Computed values

Task: estimate the HSE06 result for Ba4GeP in P4/mmm.
Answer: bulk elastic modulus 27 GPa

Q: What does GFN1-xTB (tight binding) give for GaAl₂P₂As in I4̄m2, #119?
A: The bulk elastic modulus is 68 GPa.